formula, symmetry, method, remark, mixing enthalpy with respect to I-42m Zn4Se3Te and I-42m Zn4S3Te [meV per atom]
tetragonal ordered ZnSe0.25S0.5Te0.25, I-4, PBEsol+D3(BJ)+U, doubtful: it includes the strain energy of another functional's geometry, -2.374